Computed values

Task: estimate the ωB97X-D3(BJ) result for the gas-phase reaction Ga(C2H5)3 + HBr → Ga(C2H5)2Br + C2H6.
Answer: Ga-Br distance (new bond in the first product) 2.31 Å, Ga-Br Mayer bond order (new bond in the first product) 1.02, Hirshfeld charge on the Ga in the first product 0.49 e, H-C distance (new bond in the second product) 1.10 Å and H-C Mayer bond order (new bond in the second product) 0.98